Measurements on bulk Ru (hexagonal, P63/mmc) find a band gap of 0 eV (a metal, no gap). GGA-PBEsol predicts that a hcp ruthenium metal(0001) slab [P63/mmc, No. 194] (film 12.7 angstroms in thickness) has a calculated band gap E_g of 0.00 eV. DFT-LDA gives a freestanding sheet of cadmium(II) chloride [P-4m2, No. 115] (2-layer) an ionization potential of 8.02 eV. GGA-PBE predicts that a (100) film of PdAg3 (about 10 Å thick, with Ni for the outermost Pd) has a mean nearest-neighbour (NN) spacing of 2.759 Å, a thickness t measured between outermost atomic centres of 8.227 Å and a nearest-neighbour distance from a substitution site to the rest of the slab of 2.645 Å. r2SCAN meta-GGA predicts that a Ca5Ba(100) slab [C2/m, No. 12] (film 9.8 angstroms in thickness) has a density of states N(E) averaged over approximately E_F ± 0.2 eV of 1.540 states/eV per atom.